DFT results

We ran vdW-DF3-opt1 on a neutral Se vacancy (next to 6 In) in In2Bi2Se5 (space group P-3m1) (36-atom cell, from the pure elements) (remark: doubtful) and found that its E_form is 1.42 eV.
When the V_Au⁰ defect in GdAu₂In (space group Fm3̄m, cubic) (relative to the pure elements, supercell of 32 atoms) is calculated with DFT-PBEsol, the E_form is 0.96 eV.
We ran DFT-r2SCAN on the V_Cu⁰ defect in InAuCuBi (space group P3m1, trigonal) (relative to the pure elements, supercell of 36 atoms) and found that its E_form is 0.06 eV.
When the Nᵢ⁰ defect in Ba₃LaO₄ (space group C2/m, monoclinic) (relative to the pure elements, supercell of 32 atoms) is calculated with DFT-r2SCAN, the E_form is -0.18 eV.
When the Geᵢ⁰ defect in Ge₁₀SiC (space group Cm, monoclinic) (relative to the pure elements, supercell of 36 atoms) is calculated with DFT-r2SCAN, the E_form is 1.03 eV.
We ran DFT-r2SCAN on a neutral La vacancy in LaPd4Ag2 (space group I4/mmm) (28-atom cell, from the pure elements) and found that its E_form is 5.21 eV.
When a neutral Sc vacancy (13-fold site) in Sc3Rh2Ag (space group P4/mmm) (24-atom cell, from the pure elements) is calculated with DFT-PBEsol (remark: doubtful), the E_form is 2.65 eV.
When the V_Pt⁰ defect in RuPtO₄ (space group I4₁md, tetragonal) (relative to the pure elements, supercell of 24 atoms) is calculated with DFT-r2SCAN, the E_form is 3.27 eV.
When the V_Al⁰ defect (site 4 of 4) in InGa₂Al₅N₈ (space group Pmm2, orthorhombic) (relative to the pure elements, supercell of 32 atoms) is calculated with DFT-r2SCAN, the E_form is 7.69 eV.
We ran PET-OMat-S (machine-learned potential) on a neutral Pd vacancy in CaPd2Sn (space group P63/mmc) (32-atom cell, from the pure elements) and found that its E_form is 1.18 eV.
We ran OFR2 on the V_Br⁰ defect in Ag₂RhBr₆ (space group P3̄1m, trigonal) (relative to the pure elements, supercell of 27 atoms) (remark: doubtful: it includes the strain energy of another functional's geometry) and found that its E_form is 1.53 eV.
When the Cᵢ⁰ defect in Sc₃CoAl₃Sn₂ (space group P31m, trigonal) (relative to the pure elements, supercell of 27 atoms) is calculated with DFT-r2SCAN, the E_form is 0.52 eV.
We ran DFT-HSE06 on the V_Ga⁰ defect (next to 4 As) in Ga₂Al₃PAs₄ (space group Imm2, orthorhombic) (relative to the pure elements, supercell of 30 atoms) (remark: doubtful: it includes the strain energy of another functional's geometry) and found that its E_form is 4.75 eV.
We ran SevenNet-0+D3(BJ) (machine-learned potential) on the V_P⁰ defect in SrInP (space group P3m1, trigonal) (relative to the pure elements, supercell of 27 atoms) and found that its E_form is 1.51 eV.
We ran optB88-vdW on the Bi_Sc⁰ defect in Sc₂WBiO₈ (space group Cmmm, orthorhombic) (relative to the pure elements, supercell of 24 atoms) (remark: doubtful: it includes the strain energy of another functional's geometry) and found that its E_form is 7.16 eV.
When a neutral Bi vacancy (site 1 of 3) in RhAu2Bi4 (space group C2/m) (28-atom cell, from the pure elements) is calculated with MS-PBEl (remark: doubtful: it includes the strain energy of another functional's geometry), the E_form is 1.72 eV.
We ran DFT-PBEsol on the V_F⁰ defect in RbCl₂F (space group P4/mmm, tetragonal) (relative to the pure elements, supercell of 32 atoms) and found that its E_form is 2.57 eV.
When the V_Sb⁰ defect in a sheet of SbSe₂ (supercell size: 48 atoms, chemical potential limit: Se-rich) is calculated with DFT-PBEsol (remark: doubtful), the E_form is 2.10 eV.
We ran SCAN+rVV10 on the Cuᵢ⁰ defect in Cd₂SnGeAs₄ (space group I4̄2m, tetragonal) (relative to the pure elements, supercell of 32 atoms) (remark: doubtful: it includes the strain energy of another functional's geometry) and found that its E_form is 0.79 eV.
When the V_Ga⁰ defect in Y₂ScGaN (space group P4/mmm, tetragonal) (relative to the pure elements, supercell of 30 atoms) is calculated with DFT-PBEsol, the E_form is 3.50 eV.
When the Agᵢ⁰ defect in ZnN₆ (space group P1, triclinic) (supercell size: 28 atoms, chemical potential limit: Zn-rich) is calculated with r2SCAN+D3(BJ)-ATM (remark: doubtful: it includes the strain energy of another functional's geometry), the E_form is 2.84 eV.
When the Liᵢ⁰ defect in Ag₂TcI₆ (space group R3̄, rhombohedral) (relative to the pure elements, supercell of 36 atoms) is calculated with DFT-HSE06 (remark: doubtful: it includes the strain energy of another functional's geometry), the E_form is -2.56 eV.
We ran DFT-r2SCAN on the V_Si⁰ defect (next to 3 C and 1 Ge) in Ge₅Si₅C₂ (space group P3m1, trigonal) (relative to the pure elements, supercell of 36 atoms) (remark: doubtful) and found that its E_form is 0.78 eV.
When the Ga_Cu⁰ defect in CuGaSi₂O₆ (space group R3, rhombohedral) (relative to the pure elements, supercell of 40 atoms) is calculated with PBEsol+D3(BJ) (remark: doubtful: it includes the strain energy of another functional's geometry), the E_form is 1.30 eV.